Simulation summary

compound  space group  theory  TO phonon at Γ [cm⁻¹]  experiment
lead difluoride  Fm-3m  optB86b-vdW  113  zone-centre TO phonon 102 cm⁻¹ (fluorite, infrared-active F1u mode)